Calculated properties

Formula & Space group & System & Functional & Remark & Result & experiment \\
\hline
HgInAlTe$_4$ & No. 82 & - & PBEsol & doubtful & relative permittivity ε$_r$ (electronic contribution, averaged over directions) 10.85; directionally averaged lattice thermal conductivity κ$_L$ at room temperature 1.576 W/m-K; lattice thermal conductivity κ$_⊥$ (normal to c) at room temperature 1.525 W/m-K; lattice contribution to the c-axis thermal conductivity at room temperature 1.678 W/m-K; average lattice thermal conductivity of the isotopically pure crystal at room temperature 1.587 W/m-K; static refractive index n(0) averaged over directions 3.293 & - \\
MgHgZn$_3$S$_5$ & No. 160 & lattice parameters set to CdHgZn$_3$S$_5$ values & PBEsol & doubtful & relative permittivity ε$_r$ (electronic contribution, averaged over directions) 6.388; static refractive index n(0) averaged over directions 2.527 & - \\
Sc2InAlN4 & P3m1 & - & AM05 & - & relative permittivity ε$_r$ (electronic contribution, averaged over directions) 6.390; static refractive index n(0) averaged over directions 2.528; birefringence Δn (n$_e$ − n$_o$) 0.065 & - \\
RbCuS & I4/mmm & started as I-4m2 & PBEsol & - & relative permittivity ε$_r$ (electronic contribution, averaged over directions) 3.547; static refractive index n(0) averaged over directions 1.883; birefringence Δn (n$_e$ − n$_o$) -0.239 & - \\
orthorhombic KNbO$_3$ & - & +2.25% [001]/[100] shear strain & LDA & - & relative permittivity ε$_r$ (electronic contribution, averaged over directions) 5.324; static refractive index n(0) averaged over directions 2.307 & unstrained KNbO3 (Amm2): electronic permittivity = 4.69, refractive index = 2.23 \\
InGa$_4$As$_5$ & No. 119 & lattice parameters set to InGa$_4$P$_5$ values & PBEsol & doubtful & relative permittivity ε$_r$ (electronic contribution, averaged over directions) 12.34; static refractive index n(0) averaged over directions 3.512 & - \\
Sr$_3$Al$_2$As$_3$P & No. 5 & - & PBEsol & doubtful & relative permittivity ε$_r$ (electronic contribution, averaged over directions) 9.330; static refractive index n(0) averaged over directions 3.054 & - \\
CsPSSe2 & Immm & - & PBEsol & doubtful & relative permittivity ε$_r$ (electronic contribution, averaged over directions) 4.697; static refractive index n(0) averaged over directions 2.167 & - \\
Zn3Cd2In2S8 & F222 & - & PBEsol & doubtful & relative permittivity ε$_r$ (electronic contribution, averaged over directions) 6.382; static refractive index n(0) averaged over directions 2.526 & - \\
ZnCdSSe & No. 8 & -1% (001) biaxial strain & PBEsol & doubtful & relative permittivity ε$_r$ (electronic contribution, averaged over directions) 6.819; static refractive index n(0) averaged over directions 2.611 & - \\
Hg2Be4S3Se3 & P3m1 & - & SOGGA & doubtful & relative permittivity ε$_r$ (electronic contribution, averaged over directions) 7.353; static refractive index n(0) averaged over directions 2.712 & - \\
Ba$_3$GeS$_2$O$_3$ & No. 160 & - & PBEsol & - & relative permittivity ε$_r$ (electronic contribution, averaged over directions) 4.367; static refractive index n(0) averaged over directions 2.090; birefringence Δn (n$_e$ − n$_o$) 0.169 & - \\
LiNbO3-type MgTiO$_3$ & - & - & PBEsol & - & relative permittivity ε$_r$ (electronic contribution, averaged over directions) 5.158; directionally averaged lattice thermal conductivity κ$_L$ at room temperature 11.60 W/m-K; lattice thermal conductivity κ$_⊥$ (normal to c) at room temperature 11.68 W/m-K; lattice contribution to the c-axis thermal conductivity at room temperature 11.44 W/m-K; average lattice thermal conductivity of the isotopically pure crystal at room temperature 11.72 W/m-K; static refractive index n(0) averaged over directions 2.271 & MgTiO3 (R-3): thermal conductivity = 6.7 W/(m K) (ceramic, 298 K, 1.7% porosity); MgTiO3 (geikielite (hexagonal), R-3): refractive index = 2.19 (mean index) \\
Na$_2$SnF$_6$ & No. 162 & - & r²SCAN+D3(BJ)-ATM & - & relative permittivity ε$_r$ (electronic contribution, averaged over directions) 1.964; static refractive index n(0) averaged over directions 1.401; birefringence Δn (n$_e$ − n$_o$) 0.002 & - \\
BiTaO4 & I41/a & - & HLE16 & - & relative permittivity ε$_r$ (electronic contribution, averaged over directions) 5.212; static refractive index n(0) averaged over directions 2.283; birefringence Δn (n$_e$ − n$_o$) -0.103 & - \\
Ba4N2HBr & R-3m & - & PBEsol & doubtful & relative permittivity ε$_r$ (electronic contribution, averaged over directions) 6.271; static refractive index n(0) averaged over directions 2.504 & - \\
Y2Cl3I3 & P-6 & - & SG4 & - & relative permittivity ε$_r$ (electronic contribution, averaged over directions) 4.940; static refractive index n(0) averaged over directions 2.223; birefringence Δn (n$_e$ − n$_o$) 0.173 & - \\
Rb2LiAlF6 & P-3m1 & - & LDA & - & relative permittivity ε$_r$ (electronic contribution, averaged over directions) 2.025; static refractive index n(0) averaged over directions 1.423; birefringence Δn (n$_e$ − n$_o$) -0.006 & - \\
Cd$_4$Zn$_2$S$_3$Se$_3$ & No. 156 & - & PBEsol & doubtful & relative permittivity ε$_r$ (electronic contribution, averaged over directions) 7.043; static refractive index n(0) averaged over directions 2.654 & - \\
Cs$_2$AgAuTiS$_4$ & No. 21 & - & PBEsol & - & relative permittivity ε$_r$ (electronic contribution, averaged over directions) 5.689; static refractive index n(0) averaged over directions 2.385 & - \\
Y$_2$SeS$_2$ & No. 12 & - & r²SCAN+D3(BJ) & - & relative permittivity ε$_r$ (electronic contribution, averaged over directions) 5.693; static refractive index n(0) averaged over directions 2.386 & - \\
GaAlSe$_3$ & No. 9 & - & r2SCAN & - & relative permittivity ε$_r$ (electronic contribution, averaged over directions) 6.008; static refractive index n(0) averaged over directions 2.451 & - \\
CaCdAsH & No. 186 & - & GAM & doubtful & relative permittivity ε$_r$ (electronic contribution, averaged over directions) 9.234; static refractive index n(0) averaged over directions 3.039 & - \\
CuPS$_3$ & No. 136 & +3.6% axial strain in the [001] direction & PBEsol & doubtful & relative permittivity ε$_r$ (electronic contribution, averaged over directions) 7.790; static refractive index n(0) averaged over directions 2.791 & - \\
NaYIn$_2$Cl$_6$ & No. 146 & lattice parameters set to NaScIn$_2$Cl$_6$ values & EV93 & - & relative permittivity ε$_r$ (electronic contribution, averaged over directions) 3.447; static refractive index n(0) averaged over directions 1.857; birefringence Δn (n$_e$ − n$_o$) -0.030 & - \\
NaGaGeSe$_4$ & No. 82 & - & PBEsol & - & relative permittivity ε$_r$ (electronic contribution, averaged over directions) 6.127; static refractive index n(0) averaged over directions 2.475; birefringence Δn (n$_e$ − n$_o$) -0.034 & - \\
tetragonal PbTiO3 & P4mm & - & PBEsol & - & relative permittivity ε$_r$ (electronic contribution, averaged over directions) 6.992; static refractive index n(0) averaged over directions 2.644; birefringence Δn (n$_e$ − n$_o$) -0.106 & electronic permittivity = 7 (300 K), refractive index = 2.75 (tetragonal, at 589 nm) \\
BaPBiO6 & P312 & on the lattice of BaVBiO6 & r2SCAN & doubtful & relative permittivity ε$_r$ (electronic contribution, averaged over directions) 4.488; static refractive index n(0) averaged over directions 2.118 & - \\
Li2HfBr6 & R-3 & - & PBEsol & - & relative permittivity ε$_r$ (electronic contribution, averaged over directions) 3.750; static refractive index n(0) averaged over directions 1.937; birefringence Δn (n$_e$ − n$_o$) -0.145 & - \\
Ca$_4$NPTe & No. 63 & - & PBEsol & doubtful & relative permittivity ε$_r$ (electronic contribution, averaged over directions) 8.055; static refractive index n(0) averaged over directions 2.838 & - \\
KAgCu$_2$Br$_4$ & No. 23 & - & LDA & - & relative permittivity ε$_r$ (electronic contribution, averaged over directions) 4.070; static refractive index n(0) averaged over directions 2.017 & - \\
BaCaPtO3 & C2/m & - & PBEsol & doubtful & relative permittivity ε$_r$ (electronic contribution, averaged over directions) 6.580; static refractive index n(0) averaged over directions 2.565 & - \\